First-principles data

interstitial S at the asymmetric 52.2° grain boundary (3 -4 0)/(2 -11 10) (Σ75) in fcc Cu (site ranked 21 of 62 from the most stable by a learned potential, 1.04 solute atoms per nm²) was studied in r2SCAN (remark: not checked against measurements; the solute changed the boundary's structure), where its solute energy relative to that at its most favourable site in bulk Cu (negative values indicate a segregation tendency) equals -0.55 eV.